Computed values

ZnGeN<sub>2</sub> (R-3m) was studied in GGA-PBE, where its hole eff. mass (directional harmonic avg.) equals 0.633 mₑ. Al<sub>2</sub>GaScN<sub>4</sub> (Pm) (+1.6% biaxial strain parallel to (001)) was studied in LDA, where its hole eff. mass (directional harmonic avg.) equals 3.082 mₑ, its E<sub>strained</sub> − E<sub>unstrained</sub> equals 5.331 meV/atom and its average in-plane normal stress (+ tensile, − compressive) equals 4.970 GPa. Within GGA-PBE, Si<sub>2</sub>GeO<sub>6</sub> (C2) (+3% biaxial strain parallel to (001)) (remark: doubtful) is found to have a hole eff. mass (directional harmonic avg.) of 3.584 mₑ. ordered In<sub>0.8</sub>Al<sub>0.2</sub>P (Imm2) (under biaxial strain of -2.4% in the (100) plane, other dimensions fixed) was studied in rVV10, where its hole eff. mass (directional harmonic avg.) equals 0.182 mₑ. Within PBE+D3(BJ), RbCsFCl (P4mm) (remark: doubtful) is found to have a hole eff. mass (directional harmonic avg.) of 4.394 mₑ. ordered MoSe<sub>0.25</sub>Te<sub>1.75</sub> (P3m1) was studied in rev-vdW-DF2, where its hole eff. mass (directional harmonic avg.) equals 1.472 mₑ. cubic perovskite AlBiO3 (Pm-3m) (at 10 GPa) was studied in r²SCAN (remark: doubtful), where its hole eff. mass (directional harmonic avg.) equals 1.170 mₑ. AlBP<sub>2</sub> (P3m1) (-2% biaxial strain parallel to (0001)) was studied in SCAN, where its hole eff. mass (directional harmonic avg.) equals 0.434 mₑ. Ti<sub>2</sub>SrBaO<sub>6</sub> (Amm2) (uniaxial [001] strain of +0.75%) was studied in LDA (remark: doubtful), where its hole eff. mass (directional harmonic avg.) equals 1.211 mₑ. ordered Hf<sub>0.75</sub>Ti<sub>0.25</sub>O<sub>2</sub> (Pm-3m) was studied in PBE+U, where its hole eff. mass (directional harmonic avg.) equals 0.732 mₑ. Within r²SCAN, Na<sub>2</sub>H<sub>3</sub>CO<sub>4</sub>F (P2<sub>1</sub>/m) (remark: doubtful) is found to have a hole eff. mass (directional harmonic avg.) of 5.740 mₑ. Y<sub>2</sub>GeSiO<sub>7</sub> (Cm) was studied in mBJ (remark: doubtful), where its hole eff. mass (directional harmonic avg.) equals 3.836 mₑ. GeZrO<sub>4</sub> (P-4m2) was studied in LDA+U (remark: doubtful), where its hole eff. mass (directional harmonic avg.) equals 1.438 mₑ. Ti<sub>2</sub>SiGeN<sub>4</sub>O<sub>2</sub> (P1) was studied in GGA-PBE, where its hole eff. mass (directional harmonic avg.) equals 1.814 mₑ. BiSeI (Pnma) was studied in r²SCAN (remark: doubtful), where its hole eff. mass (directional harmonic avg.) equals 0.589 mₑ. Within r²SCAN, ordered GeS<sub>0.5</sub>Se<sub>0.5</sub> (Pmn2<sub>1</sub>) is found to have a hole eff. mass (directional harmonic avg.) of 0.298 mₑ. Within GGA-PBEsol, K5AuO2I2 (Pbam) (remark: doubtful: the result may have an error that comes from the set-up or the analysis) is found to have a hole eff. mass (directional harmonic avg.) of 6.684 mₑ. willemite-II Si<sub>3</sub>N<sub>4</sub> (uniaxial [001] strain of +0.8%) was studied in GGA-PBE (remark: doubtful), where its hole eff. mass (directional harmonic avg.) equals 1.371 mₑ. PdBa<sub>4</sub>O<sub>6</sub> (R-3c) was studied in LAK, where its hole eff. mass (directional harmonic avg.) equals 1.484 mₑ. Within GGA-PBEsol, ZrGe<sub>4</sub>SiN<sub>8</sub> (R3m) is found to have a hole eff. mass (directional harmonic avg.) of 0.785 mₑ, a polycrystalline shear modulus in the Voigt-Reuss-Hill approximation of 113.3 GPa, an isotropic Young's modulus in the Voigt–Reuss–Hill (VRH) scheme of 291.7 GPa, an elastic stiffness c11 of 410.9 GPa and an elastic stiffness c12 of 153.7 GPa. BiS<sub>2</sub> (C2/m) (uniaxial [100] strain of +0.8%) was studied in SCAN (remark: doubtful), where its hole eff. mass (directional harmonic avg.) equals 0.317 mₑ. SbSBr (Pnma) (+1.2% biaxial strain parallel to (100)) was studied in LDA, where its hole eff. mass (directional harmonic avg.) equals 0.613 mₑ, its E<sub>strained</sub> − E<sub>unstrained</sub> equals 1.414 meV/atom and its average in-plane normal stress (+ tensile, − compressive) equals 0.708 GPa. A sheet of Sb4Se3Te3 was studied in LDA (remark: doubtful: the gap is so narrow that the bands may be inverted), where its hole eff. mass (directional harmonic avg.) equals 0.451 mₑ. Within rSCAN, PtRb<sub>2</sub>I<sub>6</sub> (Fm-3m) (remark: doubtful) is found to have a hole eff. mass (directional harmonic avg.) of 0.891 mₑ.